DFT results

crystal & symmetry & case & method & remark & result \\
\hline
ilmenite-type CuVO$_3$ & #148 & substitutional Ta impurity at the Cu site (Ta$_{Cu}$), 1 out of 8 & r2SCAN & - & net magnetic moment of the simulation cell (spin only) 4 μB; maximum spin magnetic moment on a single atom 0.817 μB \\
B3 zinc oxide & - & substitutional Pd impurity at the Zn site (Pd$_{Zn}$), 1 out of 16 & r²SCAN+rVV10 & - & net magnetic moment of the simulation cell (spin only) 2.031 μB; maximum spin magnetic moment on a single atom 1.136 μB \\
SiO2 & P6322 & Mg substituting for Si, 8.33% Mg & PBEsol & - & net magnetic moment of the simulation cell (spin only) 2 μB; maximum spin magnetic moment on a single atom 0.302 μB \\
scandium dioxide (ScO$_2$) & #12 & substitutional P impurity at the O site (P$_{O}$) (next to 4 Sc), 1 out of 16 & r2SCAN & - & net magnetic moment of the simulation cell (spin only) 1 μB; maximum spin magnetic moment on a single atom 0.167 μB \\
In4Ga3Sb7 & Cm & neutral Sb-on-Ga antisite (site 1 of 3), 42-atom cell & r2SCAN & doubtful & net magnetic moment of the simulation cell (spin only) 0.444 μB; maximum spin magnetic moment on a single atom 0.067 μB \\
bismuth oxyselenide (Bi$_2$O$_2$Se) & #139 & substitutional Ru impurity at the Bi site (Ru$_{Bi}$), with 3.85% ruthenium & r2SCAN & - & net magnetic moment of the simulation cell (spin only) 5 μB; maximum spin magnetic moment on a single atom 3.324 μB \\
Au4FBr3 & Cmm2 & Pt substituting for Au (next to 2 Br), 1 in 16 & r²SCAN+D3(BJ) & doubtful: the moment doesn't fit the electron count, so bands are partly filled on this k-mesh & net magnetic moment of the simulation cell (spin only) 0.778 μB; maximum spin magnetic moment on a single atom 0.283 μB \\
W$_2$MoAl$_3$N$_6$ & #156 & neutral N vacancy (V$_{N}$) (site 2 of 6), 48-atom host supercell & PBEsol & doubtful & net magnetic moment of the simulation cell (spin only) 0.000 μB \\
ZnAl$_4$O$_7$ & #15 & neutral Al vacancy (V$_{Al}$) (site 2 of 2), 48-atom host supercell & TM & doubtful & net magnetic moment of the simulation cell (spin only) 1 μB; maximum spin magnetic moment on a single atom 0.631 μB \\
Ba2SnTe3 & P-3m1 & neutral Sn vacancy, 24-atom cell & LDA & doubtful: the moment doesn't fit the electron count, so bands are partly filled on this k-mesh & net magnetic moment of the simulation cell (spin only) 1.484 μB; maximum spin magnetic moment on a single atom 0.148 μB \\
wolframite-type nickel molybdate & - & substitutional Bi impurity at the Mo site (Bi$_{Mo}$), 1 out of 8 & PBEsol & not the ground state & net magnetic moment of the simulation cell (spin only) 14.95 μB; maximum spin magnetic moment on a single atom 1.452 μB \\
Rb$_3$NiF$_7$ & #127 & neutral Rb self-interstitial (Rb$_{i}$), 44-atom host supercell & MS0 & - & net magnetic moment of the simulation cell (spin only) 1 μB; maximum spin magnetic moment on a single atom 0.437 μB \\
Pd$_3$Zn$_2$O$_8$ & #12 & neutral Zn-on-Pd antisite defect (Zn$_{Pd}$) (site 1 of 2), 26-atom host supercell & PBEsol & doubtful: the moment doesn't fit the electron count, so bands are partly filled on this k-mesh & net magnetic moment of the simulation cell (spin only) 1.701 μB; maximum spin magnetic moment on a single atom 0.173 μB \\
Cs$_2$IrOCl$_5$ & #63 & substitutional F impurity at the O site (F$_{O}$), 1 out of 4 & r²SCAN+rVV10 & - & net magnetic moment of the simulation cell (spin only) 7 μB; maximum spin magnetic moment on a single atom 0.847 μB \\
CaCr2HfO6 & R3 & neutral Ca vacancy, 40-atom cell & r²SCAN+rVV10 & - & net magnetic moment of the simulation cell (spin only) 2 μB; maximum spin magnetic moment on a single atom 2.529 μB \\
delafossite LaCuO$_2$ & - & substitutional As impurity at the Cu site (As$_{Cu}$), 1 out of 8 & PBEsol+SOC & - & net magnetic moment of the simulation cell (spin only) 1.995 μB; largest orbital moment magnitude on any atom 0.007 μB \\
Mo$_2$CrS$_2$Se$_4$ & #156 & - & rVV10 & doubtful & net magnetic moment of the simulation cell (spin only) 0.229 μB; maximum spin magnetic moment on a single atom 1.502 μB \\
copper(I) tetracyanoborate (CuBC$_4$N$_4$) & #215 & substitutional Bi impurity at the C site (Bi$_{C}$), 1 out of 16 & PBEsol & doubtful & net magnetic moment of the simulation cell (spin only) 0.333 μB; maximum spin magnetic moment on a single atom 0.047 μB \\
ZrS2 & P63mc & Cl substituting for S (site 1 of 2), 1 in 16 & TASK & doubtful & net magnetic moment of the simulation cell (spin only) 0.990 μB \\
BaGa4O7 & Pmn21 & Pb substituting for Ga (site 2 of 2), 1 in 16 & AM05 & - & net magnetic moment of the simulation cell (spin only) 1 μB; maximum spin magnetic moment on a single atom 0.260 μB \\
CsRbAuP & P21/m & neutral Rb vacancy, 32-atom cell & DD-r²SCANH & doubtful & net magnetic moment of the simulation cell (spin only) 1 μB \\
In2Si2O7 & C2/m & Na substituting for In, 1 in 6 & r2SCAN & - & net magnetic moment of the simulation cell (spin only) 2 μB; maximum spin magnetic moment on a single atom 0.298 μB \\
In7GaPAs7 & P1 & neutral As vacancy (site 2 of 7), 32-atom cell & vdW-DF-cx & doubtful & net magnetic moment of the simulation cell (spin only) 0.426 μB; maximum spin magnetic moment on a single atom 0.089 μB \\
titanium trisulfide (TiS$_3$) & #11 & substitutional Ge impurity at the S site (Ge$_{S}$) (site 2 of 3), 1 out of 24 & rVV10 & - & net magnetic moment of the simulation cell (spin only) 0.000 μB; maximum spin magnetic moment on a single atom 0.210 μB \\
In2GaAlSb4 & P-4m2 & neutral Sb-on-In antisite (site 3 of 3), 32-atom cell & r2SCAN & - & net magnetic moment of the simulation cell (spin only) 0.000 μB; maximum spin magnetic moment on a single atom 0.000 μB \\
FeSi-type ruthenium monosilicide & - & substitutional Cr impurity at the Ru site (Cr$_{Ru}$), 1 out of 16 & r²SCAN+rVV10 & - & net magnetic moment of the simulation cell (spin only) 2.018 μB; maximum spin magnetic moment on a single atom 2.309 μB \\
CePt$_4$B & #191 & neutral Ce vacancy (V$_{Ce}$) (18-fold site), 36-atom host supercell & PBEsol & - & net magnetic moment of the simulation cell (spin only) 2.399 μB; maximum spin magnetic moment on a single atom 0.465 μB \\
K$_3$NbSe$_2$Te$_2$ & #42 & neutral Nb vacancy (V$_{Nb}$), 32-atom host supercell & r²SCAN+D3(BJ) & - & net magnetic moment of the simulation cell (spin only) 1 μB; maximum spin magnetic moment on a single atom 0.236 μB \\
ZnB2C8N8 & - & neutral C vacancy (site 2 of 2) in a sheet, 19-atom cell & PBEsol+U & - & net magnetic moment of the simulation cell (spin only) 2 μB; maximum spin magnetic moment on a single atom 1.223 μB \\
kononovite (NaMgSO$_4$F) & - & neutral Mg-on-S antisite defect (Mg$_{S}$), 32-atom host supercell & N12 & - & net magnetic moment of the simulation cell (spin only) 1.999 μB; maximum spin magnetic moment on a single atom 0.624 μB; median optical transition energy 9.531 eV \\
ScZr$_2$Al & #123 & substitutional Mn impurity at the Zr site (Mn$_{Zr}$), 1 out of 16 & HSE06 & doubtful & net magnetic moment of the simulation cell (spin only) 1.875 μB \\
Mg$_2$Pd$_9$Au & #123 & substitutional Ni impurity at the Au site (Ni$_{Au}$), 1 out of 4 & r2SCAN & doubtful & net magnetic moment of the simulation cell (spin only) 3.188 μB \\